[r²SCAN] CdCu₂SnTe₄(0 0 1) surface (space group I4̄2m) (remark: may be polar): surface energy = 0.8 J/m²
[a learned potential, on slabs that it relaxed and DFT didn't] beta-Mn2V2O7 (space group C2/m): mean surface energy of the equilibrium shape, from slabs that a learned potential relaxed and DFT didn't = 0.67 J/m², share of the equilibrium shape on its main form of face, from slabs that a learned potential relaxed and DFT didn't = 38 %, flatness of the equilibrium shape, from slabs that a learned potential relaxed and DFT didn't = 1.18, elongation of the equilibrium shape, from slabs that a learned potential relaxed and DFT didn't = 1.139, sphericity of the equilibrium shape, from slabs that a learned potential relaxed and DFT didn't = 0.92